Calculated properties

When tetragonal YBa$_{2}$NbO$_{6}$ (space group #123) (constrained to the ScBa$_{2}$NbO$_{6}$ lattice) is calculated with DFT-PBEsol, the mean nearest-neighbor separation is 2.161 Å and the ⟨d$_{NN}$⟩ (Y site, 6-fold coordination) is 2.112 Å.